Computed values

Task: estimate the RPBE//r2SCAN+rVV10 result for the reaction Si-H* + SiH4 → Si-SiH3* + H2 (ligand exchange on a hydrogen-ended surface) on Si(100)-(2×1), with one H on each dimer atom (1.18 nm² cell) (remark: not checked against measurements).
Answer: energy change on reactant adsorption (adsorbed minus separated) 0.18 eV, energy of the separated products relative to the separated reactants 0.02 eV, ΔE (separated reactants → adsorbed products, before desorption) 0.08 eV and energy cost of releasing the product molecule from the surface into the gas phase -0.06 eV

Task: estimate the rev-vdW-DF2//r2SCAN+rVV10 result for the reaction O-H* + HfCp2Me2 → O-Hf(C5H5)2Me* + CH4 (first ligand exchange) on hydroxylated α-cristobalite SiO2(101) with 4.9 single silanols per nm² (lateral cell area of 1.63 nm²) (remark: not checked against measurements).
Answer: energy of adsorption before reaction, with negative values for bound states -0.63 eV, overall reaction energy, from separated reactants to separated products -2.42 eV, reaction energy ΔE, separated reactants → adsorbed products (before desorption) -2.59 eV and E_des (product) 0.17 eV